Calculated properties

| formula | space group | case | method | remark | E − E(most stable step site) [eV] |
|---|---|---|---|---|---|
| Ir | #225 | adsorbed atomic O on the (111) surface, unreconstructed vicinal (332), close-packed B-type steps (triangular microfacet), terrace width 12.5 Å, one O per 8.1 Å of step length, O in an fcc site at the step, bound to 2 step-edge and 1 terrace Ir | PBEsol | not checked against measurements; on a coarse k-mesh; may be a saddle | 0.34 |